| Compound | System | Functional | Remark | Surface reaction energy ΔE, each adsorbate in its own cell [eV] |
|---|---|---|---|---|
| reaction Ru(Me-amd)* → Ru(CH3NC(CH3)NCH2)* + H* on Ru(10-11) | Me-amd: N,N'-dimethylacetamidinate | rev-vdW-DF2 | this method puts whole depositions too far uphill | -0.33 |
| CCO* dissociation to C2* + O* at the (111) surface of molybdenum | - | RPBE//rev-vdW-DF2 | not checked against measurements | -0.87 |